Within r²SCAN+rVV10, amorphous C54B46 at 2.838 g/cm³ (remark: a learned potential made the glass) is found to have a mean coordination of 4.296, a bond length (mean) of 1.619 Å, a ΔE_f of 0.427 eV atom⁻¹ and a P of 13.449 GPa.